GaS, sheet, +3% biaxial strain in its plane by rev-vdW-DF2 (remark: doubtful: the cell isn't fully relaxed) -> strain-induced change in total energy 15.11 meV atom⁻¹, average in-plane stress σ_2D (+ tensile, − compressive) 2.659 N/m
RuPdGe2 [Pmn21], +0.75% biaxial strain in the (100) plane by PET-OMat-S (machine-learned potential) -> strain-induced change in total energy 1.185 meV atom⁻¹, mean biaxial stress (tension positive) 1.620 GPa
CuMnSb [I-4m2], +2% biaxial strain in the (001) plane by MACE-MPA-0 (machine-learned potential) -> strain-induced change in total energy 4.099 meV atom⁻¹, mean biaxial stress (tension positive) 1.710 GPa
PbAu2P2 [Cmcm, orthorhombic], biaxial ε_∥ = -0.75%, (001) plane by PET-OMAD-S (machine-learned potential) -> strain-induced change in total energy 1.325 meV atom⁻¹, mean biaxial stress (tension positive) -1.376 GPa
GaIn2ScO6 [R3, rhombohedral], +2% biaxial strain parallel to (0001), zero out-of-plane strain by GGA-PBE (remark: doubtful) -> strain-induced change in total energy 11.66 meV atom⁻¹
InAl3As4 [Cm], +2% uniaxial strain along [001], other dimensions held by SevenNet-l3i5+D3(BJ) (machine-learned potential) -> strain-induced change in total energy 3.237 meV atom⁻¹, longitudinal stress in uniaxial tension (+) or compression (−) 2.116 GPa
ordered Sc0.75Al0.25N [R-3m, rhombohedral], -1% [11-20] uniaxial strain by GGA-PBE -> strain-induced change in total energy 1.276 meV atom⁻¹, longitudinal stress in uniaxial tension (+) or compression (−) -3.667 GPa
VNbTiN3 [Imm2, orthorhombic], +4.5% biaxial strain parallel to (100), zero out-of-plane strain by MACE-MPA-0 (machine-learned potential) -> strain-induced change in total energy 61.38 meV atom⁻¹, mean biaxial stress (tension positive) 20.03 GPa
ordered NiGe0.5Si0.5 [P21, monoclinic], biaxial ε_∥ = +1.2%, (001) plane by MACE-MPA-0 (machine-learned potential) -> strain-induced change in total energy 1.855 meV atom⁻¹, mean biaxial stress (tension positive) 2.023 GPa
TaTi2C2Si [P-6m2], +0.8% uniaxial strain along [11-20] by SevenNet-0 (machine-learned potential) -> strain-induced change in total energy 0.536 meV atom⁻¹, longitudinal stress in uniaxial tension (+) or compression (−) 1.725 GPa
MoTi3S8 [P-6m2, hexagonal], +1.6% [11-20] uniaxial strain by PBE+D3(BJ) -> strain-induced change in total energy 1.975 meV atom⁻¹, longitudinal stress in uniaxial tension (+) or compression (−) 2.298 GPa
iridium(IV) oxide, isolated sheet, biaxial in-plane strain ε = +2% by vdW-DF (remark: doubtful) -> strain-induced change in total energy 14.10 meV atom⁻¹
CaCu2O2 [I41/amd], -2% biaxial strain in the (001) plane by PET-OMat-S+D3(BJ) (machine-learned potential) -> strain-induced change in total energy 3.664 meV atom⁻¹, mean biaxial stress (tension positive) -2.429 GPa
calcio-olivine (calcium orthosilicate), +2.4% biaxial strain parallel to (010), zero out-of-plane strain by PET-MAD-S 1.6 (machine-learned potential) -> strain-induced change in total energy 10.37 meV atom⁻¹, mean biaxial stress (tension positive) 4.796 GPa
GeTa2C2Sn [P3m1, trigonal], +1% biaxial strain parallel to (0001), zero out-of-plane strain by MACE-MPA-0 (machine-learned potential) -> strain-induced change in total energy 2.504 meV atom⁻¹, mean biaxial stress (tension positive) 2.309 GPa
In2GeHfO7 [Cm, monoclinic], biaxial ε_∥ = -3%, (001) plane by GGA-PBEsol -> strain-induced change in total energy 17.09 meV atom⁻¹, mean biaxial stress (tension positive) -6.389 GPa
ZrTi3O8 [Cm], +3% biaxial strain in the (010) plane, other dimensions held by CHGNet 0.3.0 (machine-learned potential) -> strain-induced change in total energy 20.55 meV atom⁻¹, mean biaxial stress (tension positive) 7.881 GPa
LaOBiS2 [P4/nmm, tetragonal], +1.5% strain along the [110] axis, no transverse cell relaxation by PET-MAD-S 1.6+D3(BJ) (machine-learned potential) -> strain-induced change in total energy 2.391 meV atom⁻¹, longitudinal stress in uniaxial tension (+) or compression (−) 2.236 GPa
ordered WS1.5Se0.5, isolated sheet, biaxial in-plane strain ε = -2% by PET-OMAD-S (machine-learned potential) -> strain-induced change in total energy 13.46 meV atom⁻¹, average in-plane stress σ_2D (+ tensile, − compressive) -3.803 N/m
moly disulfide, isolated sheet, biaxial in-plane strain ε = -0.8% by PET-OMAD-S (machine-learned potential) -> strain-induced change in total energy 1.821 meV atom⁻¹, average in-plane stress σ_2D (+ tensile, − compressive) -1.299 N/m
wurtzite cadmium(II) telluride, biaxial ε_∥ = +0.8%, (0001) plane by GGA-PBEsol -> strain-induced change in total energy 0.870 meV atom⁻¹, mean biaxial stress (tension positive) 0.587 GPa
rhombohedral barium metatitanate, biaxial ε_∥ = +3%, (0001) plane by rigid-ion Morse (force field) (remark: doubtful) -> strain-induced change in total energy 25.15 meV atom⁻¹, mean biaxial stress (tension positive) 9.922 GPa
RbCsTeI6 [F-43m, cubic], +4.5% strain along the [001] axis, no transverse cell relaxation by GGA-PBE -> strain-induced change in total energy 3.000 meV atom⁻¹, longitudinal stress in uniaxial tension (+) or compression (−) 0.436 GPa
C15 W2Zr, biaxial ε_∥ = +1.5%, (001) plane by EAM (force field) -> strain-induced change in total energy 9.108 meV atom⁻¹, mean biaxial stress (tension positive) 5.135 GPa